monoclinic ordered In0.75Al0.25Sb0.75As0.25 (space group No. 6)
functional: DFT-PBE
lattice parameter along the a axis: 7.452 Å
b-axis lattice constant: 4.508 Å
c lattice constant: 7.840 Å
density: 5.118 g/cm3
average nearest-neighbor distance: 2.719 Å
lattice parameter β (conventional cell): 90.28 °

ZnSiS3 (space group R3c), +1% uniaxial strain along [0001]
functional: HSE06@PBE
calculated Eg^dir: 1.143 eV

cubic LaIn3 (space group No. 221)
functional: DFT-PBEsol
volume per atom: 26 Å³/atom

ordered In0.75Ga0.25S, freestanding sheet, biaxially strained in plane by -0.5%
functional: DFT (r2SCAN)
effective mass of electrons: 0.30 m0

AlIn2Ga3N6 (space group Cm), +1.5% uniaxial strain along [100], other dimensions held
functional: DFT (LDA)
effective mass of electrons: 0.14 m0

cubic Hg3GaN (space group No. 221)
functional: DFT (LDA)
formation energy: 0.7 eV per atom

Cd3STe2 (space group Cm), +2.4% biaxial strain in the (001) plane
functional: DFT (r2SCAN)
lattice parameter along the a axis: 19.89 Å
b-axis lattice constant: 4.590 Å
c lattice constant: 8.814 Å
density: 5.306 g/cm3
average nearest-neighbor distance: 2.688 Å
shortest S–neighbor distance in the first coordination shell: 2.569 Å

Ta4FeP (space group P4/mcc)
functional: DFT-PBE
magnetization M: 0.0 Bohr magnetons per atom